Simulation summary

We ran r²SCAN+rVV10 shifted to the HSE06 gap on BeSiSb2 (space group I-42d) and found that its n∞ is 3.39, its electronic dielectric constant is 11.5, its n(589 nm) is 4.14, its birefringence Δn at long wavelengths is 0.027, its birefringence Δn at 589 nm is 0.057 and its photon energy at which the direct absorption coefficient reaches 1 μm⁻¹ is 2.19 eV.